Calculated properties

- Ba3 Sn2 [No. 127], temperature: 300, mass of: Sn, mass: 28.0: Boltzmann equation in the hybrid HSE06, with Sn's mass set to 28 (remark: without scattering by electrons; metallic, and in good metals electrons carry most of the heat; the lattice part leaves out scattering by electrons, so may be too high) lattice thermal conductivity along b at 300 K by the Boltzmann equation in HSE06, with one element's mass changed 1.56 W/(m K), lattice thermal conductivity along c at 300 K by the Boltzmann equation in HSE06, with one element's mass changed 1.62 W/(m K)
- MgNi4O8 [R-3m], temperature: 300, mass of: Mg, mass: 137.0: Boltzmann equation in the hybrid HSE06, with Mg's mass set to 137 (remark: without scattering by spins) lattice thermal conductivity along b at 300 K by the Boltzmann equation in HSE06, with one element's mass changed 24.64 W/(m K), lattice thermal conductivity along c at 300 K by the Boltzmann equation in HSE06, with one element's mass changed 7.33 W/(m K)
- Fe4 K2 O7 [No. 162], temperature: 300, mass of: K, mass: 7.0: Boltzmann equation in the hybrid HSE06, with K's mass set to 7 (remark: without scattering by spins) lattice thermal conductivity along b at 300 K by the Boltzmann equation in HSE06, with one element's mass changed 5.67 W/(m K), lattice thermal conductivity along c at 300 K by the Boltzmann equation in HSE06, with one element's mass changed 4.16 W/(m K)
- ZnCoFe4O8 [F-43m], temperature: 300, mass of: Fe, mass: 30.0: Boltzmann equation in the hybrid HSE06, with Fe's mass set to 30 (remark: without scattering by spins) lattice thermal conductivity along b at 300 K by the Boltzmann equation in HSE06, with one element's mass changed 20.51 W/(m K), lattice thermal conductivity along c at 300 K by the Boltzmann equation in HSE06, with one element's mass changed 20.51 W/(m K)
- defect chalcopyrite manganese thiogallate, temperature: 300, grain: 50, mass of: S, mass: 128.0: Boltzmann equation in the hybrid HSE06, with S's mass set to 128 (remark: without scattering by spins) lattice thermal conductivity along b at 300 K by the Boltzmann equation in HSE06, with one element's mass changed 6.58 W/(m K), lattice thermal conductivity along c at 300 K by the Boltzmann equation in HSE06, with one element's mass changed 8.75 W/(m K), mean lattice thermal conductivity in grains of 50 nm at 300 K by the Boltzmann equation in HSE06, with one element's mass changed 2.85 W/(m K)
- Y3InTe2 [Immm], temperature: 300, mass of: Te, mass: 16.0: Boltzmann equation in the hybrid HSE06, with Te's mass set to 16 (remark: without scattering by electrons; metallic, and in good metals electrons carry most of the heat; the lattice part leaves out scattering by electrons, so may be too high) lattice thermal conductivity along b at 300 K by the Boltzmann equation in HSE06, with one element's mass changed 23.68 W/(m K), lattice thermal conductivity along c at 300 K by the Boltzmann equation in HSE06, with one element's mass changed 7.37 W/(m K)
- double perovskite Ba2MnMoO6 [No. 225], temperature: 300, mass of: Mo, mass: 127.6: Boltzmann equation in the hybrid HSE06, with Mo's mass set to 127.6 (remark: without scattering by spins) lattice thermal conductivity along b at 300 K by the Boltzmann equation in HSE06, with one element's mass changed 3.30 W/(m K), lattice thermal conductivity along c at 300 K by the Boltzmann equation in HSE06, with one element's mass changed 3.30 W/(m K)